DFT results

[transition-state theory on rev-vdW-DF2//r2SCAN+rVV10 (no better than guessing on published processes)] bare Ru(0001) versus amorphous TiO2 with 4.1 OH per nm², initial uptake of bis(ethylcyclopentadienyl)ruthenium after the inhibitor (dimethylamino)trimethylsilane (100 Pa; a full layer wherever it stays), precursor at 10 Pa (remark: this method missed its lab check on sticking probabilities; first steps on ideal surfaces, not a film's selectivity; one patch of a glass that a learned potential made; this approach missed its lab check on selectivity; uptake on Ru(0001) is rough; uptake on TiO2 is rough): log10 of the uptake rate ratio of Ru(0001) to TiO2 at 150 °C = 40.8, log10 of the uptake rate ratio of Ru(0001) to TiO2 at 250 °C = 32.9, log10 of the uptake rate ratio of Ru(0001) to TiO2 at 350 °C = 27.5